Within r2SCAN, ZnHg2SSe2 (space group P3m1) is found to have a density of states within about 0.2 eV of the Fermi level of 0.410 states/eV per atom. Within HSE06, ZnS (space group P63mc) is found to have a lattice constant a of 3.830 Å, a lattice constant c of 43.83 Å, a density of 4.068 g/cm³, a mean distance to the nearest neighbour of 2.346 Å, a shortest distance from Zn to its first shell of neighbours of 2.345 Å and a longest distance from Zn to its first shell of neighbours of 2.351 Å. As measured, ZnS (phase not stated) has a density of 4.04 g/cm³. Zr4Ti2BSb2 (space group Amm2) ((100)-plane biaxial strain: -1%) was studied in SevenNet-l3i5 (machine-learned potential), where its energy relative to the unstrained cell equals 1.370 meV/atom and its mean in-plane stress, positive in tension equals -1.118 GPa. Cd5ZnSSe5 (space group P3m1) ((0001)-plane biaxial strain: -1%) was studied in HSE06, where its lattice constant a equals 4.215 Å, its lattice constant c equals 21.18 Å, its density equals 5.373 g/cm³, its mean distance to the nearest neighbour equals 2.584 Å, its shortest distance from S to its first shell of neighbours equals 2.510 Å and its longest distance from S to its first shell of neighbours equals 2.547 Å. Sr2UCu2S5 (space group C2/m) was studied in PBEsol, where its volume equals 21 Å³/atom. VCrB2 (space group P-1) was studied in SevenNet-0 (machine-learned potential), where its transverse speed of sound in a polycrystal equals 4.123 km/s and its elastic Debye temperature equals 669.2 K. C8H4As2 (space group P21/c) was studied in HSE06+D3, where its theoretical smallest direct gap equals 1.614 eV. Within PBEsol, Fe5Co3 (space group I4/mmm) is found to have a formation energy of 0.0 eV/atom. NbRuIrCu (space group Pmmm) ((001)-plane biaxial strain: +2.4%) was studied in r2SCAN, where its density of states within about 0.2 eV of the Fermi level equals 0.893 states/eV per atom, its mean Fermi velocity equals 3.022 10⁵ m/s, its energy relative to the unstrained cell equals 16.72 meV/atom and its mean in-plane stress, positive in tension equals 7.901 GPa. Sc2Ga3 (space group Immm) ((100)-plane biaxial strain: +1.5%) was studied in r2SCAN, where its longest distance from Ga to its first shell of neighbours equals 2.541 Å and its strain normal to the (100) plane equals -1.008 %. stannite-type Cu2HgSnS4 ((001)-plane biaxial strain: -2%) was studied in r²SCAN-L, where its volume equals 21 Å³/atom. Within WC, Ti8SiGeC4S2 (space group Imm2) (16 GPa) is found to have a density of states within about 0.4 eV of the Fermi level of 0.320 states/eV per atom.